[DFT (r2SCAN)] WZrN2 (#166): N(E) within ~0.2 eV of EF = 0.449 states/eV per atom, Fermi-surface average of vF = 6.213 10⁵ m/s
[DFT (PBEsol)] PbAgCoFe (#216), P = 6 GPa (remark: doubtful): N(E) within ~0.2 eV of EF = 0.541 states/eV per atom, near-EF spin polarization = -25.74 %
[DFT (PBE)] TaVCSi (R3m): N(E) within ~0.2 eV of EF = 0.904 states/eV per atom, Fermi-surface average of vF = 3.470 10⁵ m/s
[DFT (PBEsol)] Si2CGe (#115): N(E) within ~0.2 eV of EF = 0.222 states/eV per atom, Fermi-surface average of vF = 5.208 10⁵ m/s
[DFT (PBE)] IrMo (#164): N(E) within ~0.2 eV of EF = 0.794 states/eV per atom, Fermi-surface average of vF = 4.854 10⁵ m/s
[DFT (PBE)] IrMo3 (#25), at the lattice parameters of Ru3Ir: N(E) within ~0.2 eV of EF = 1.016 states/eV per atom
[DFT (PBEsol)] MnTe (#194), +1.2% (0001) biaxial strain (remark: doubtful): N(E) within ~0.2 eV of EF = 0.152 states/eV per atom
[DFT (PBEsol)] AlAg2Pt2As (#99): N(E) within ~0.2 eV of EF = 0.546 states/eV per atom
[RPBE] Ni2RuTa (#123): N(E) within ~0.2 eV of EF = 0.899 states/eV per atom, Fermi-surface average of vF = 2.359 10⁵ m/s
[DFT (LDA)] AuInSb2 (#160), at the lattice parameters of InGaSb2: N(E) within ~0.2 eV of EF = 0.664 states/eV per atom, Fermi-surface average of vF = 5.701 10⁵ m/s
[DFT (PBEsol)] Fe2CoNi (P4/mmm): N(E) within ~0.2 eV of EF = 1.178 states/eV per atom, Fermi-surface average of vF = 2.336 10⁵ m/s, near-EF spin polarization = -75.97 %, largest local spin magnetic moment μ_spin = 2.661 μ_B
[DFT (LDA)] VTaC (#156): N(E) within ~0.2 eV of EF = 0.420 states/eV per atom, Fermi-surface average of vF = 2.534 10⁵ m/s
[DFT (LDA)] CoN2 (P-3m1): N(E) within ~0.2 eV of EF = 0.857 states/eV per atom, Fermi-surface average of vF = 3.161 10⁵ m/s
[DFT (PBEsol)] Al2Cu2Pd2Au3 (#156), uniaxial [0001] strain of +1.5%: N(E) within ~0.2 eV of EF = 0.343 states/eV per atom, total energy per atom referenced to zero strain = 1.484 meV/atom, uniaxial tensile stress (negative in compression) = 2.046 GPa
[PBE+SOC] L12 Au3Pd, uniaxial [001] strain of +1.5% (remark: doubtful): N(E) within ~0.2 eV of EF = 0.339 states/eV per atom
[DFT (r2SCAN)] MoTi (#65): N(E) within ~0.2 eV of EF = 1.115 states/eV per atom, Fermi-surface average of vF = 4.619 10⁵ m/s
[DFT (r2SCAN)] Sn2Cu3Ag3 (#25), P = 10 GPa: N(E) within ~0.2 eV of EF = 0.245 states/eV per atom
[DFT (PBEsol)] Hf2CN (#123): N(E) within ~0.2 eV of EF = 0.216 states/eV per atom, Fermi-surface average of vF = 9.121 10⁵ m/s
[DFT (r2SCAN)] Ru2SrBaO6 (#38), uniaxial [001] strain of +1%: N(E) within ~0.2 eV of EF = 0.605 states/eV per atom
[LAK] NiPtSi2 (#31): N(E) within ~0.2 eV of EF = 0.270 states/eV per atom
[LAK] PtIrGeSi (#6): N(E) within ~0.2 eV of EF = 0.139 states/eV per atom
[DFT (PBEsol)] NbMoS2Se2 (P3m1), +1.6% biaxial strain in the (0001) plane, other dimensions held: N(E) within ~0.2 eV of EF = 0.483 states/eV per atom
[DFT (PBEsol)] epsilon-HfH2: N(E) within ~0.2 eV of EF = 0.167 states/eV per atom, Fermi-surface average of vF = 5.185 10⁵ m/s, Hill shear modulus = 34.82 GPa, VRH Young's modulus = 97.30 GPa, C11 = 257.6 GPa, C12 = 114.5 GPa
[DFT (r2SCAN)] CrMoC2S2 (#10): N(E) within ~0.2 eV of EF = 0.448 states/eV per atom
[r²SCAN+rVV10] Pb2Si3C4Ge (#156), -0.75% (0001) biaxial strain: N(E) within ~0.2 eV of EF = 0.143 states/eV per atom
[DFT (PBE)] PbSnAsBi (#160): N(E) within ~0.2 eV of EF = 0.435 states/eV per atom, Fermi-surface average of vF = 6.945 10⁵ m/s
[DFT (PBE)] VBaO2S (#25), uniaxial [010] strain of +0.75%: N(E) within ~0.2 eV of EF = 0.404 states/eV per atom, near-EF spin polarization = 86.08 %, largest local spin magnetic moment μ_spin = 0.904 μ_B, uniaxial tensile stress (negative in compression) = 0.500 GPa
[DFT (LDA)] Fe2CaPAs (#107), uniaxial [100] strain of -1%: N(E) within ~0.2 eV of EF = 0.472 states/eV per atom, total energy per atom referenced to zero strain = 1.174 meV/atom, uniaxial tensile stress (negative in compression) = -2.323 GPa
[DFT (PBE)] Ni2Fe5 (#12), biaxially strained by +2.4% in the (001) plane, cell otherwise fixed: N(E) within ~0.2 eV of EF = 0.980 states/eV per atom, near-EF spin polarization = -61.31 %, largest local spin magnetic moment μ_spin = 2.721 μ_B, direction-averaged in-plane stress σip (positive for tension) = 9.314 GPa
[DFT (r2SCAN)] WTaSSe3 (#156), uniaxial strain ∥ [11-20]: -3%, transverse dimensions constant: N(E) within ~0.2 eV of EF = 0.422 states/eV per atom
[DFT (PBEsol)] Al2In2Ca (#44), at the lattice parameters of SrIn2Al2: N(E) within ~0.2 eV of EF = 0.309 states/eV per atom
[DFT (PBEsol)] MnFePtNi (P4mm), -2.4% biaxial strain in the (110) plane: N(E) within ~0.2 eV of EF = 0.838 states/eV per atom, Fermi-surface average of vF = 3.186 10⁵ m/s, near-EF spin polarization = -35.33 %, largest local spin magnetic moment μ_spin = 3.365 μ_B, direction-averaged in-plane stress σip (positive for tension) = -7.318 GPa